When MgAs₂O₆ (P-31m, no. 162) is calculated with HSE06 hybrid DFT, the C33 is 197.5 GPa, the C44 is 60.35 GPa, the ν_VRH is 0.256, the vL (polycrystal) is 7.421 km s⁻¹, the vt (polycrystal) is 4.252 km s⁻¹ and the Debye temperature from elastic wave velocities is 654.1 K. We ran DFT (PBEsol) on Rb₂CdSiTe₄ (I-42m, no. 121) and found that its C33 is 50.34 GPa, its C44 is 6.79 GPa, its ν_VRH is 0.289, its vL (polycrystal) is 2.465 km s⁻¹, its vt (polycrystal) is 1.343 km s⁻¹ and its Debye temperature from elastic wave velocities is 137.8 K.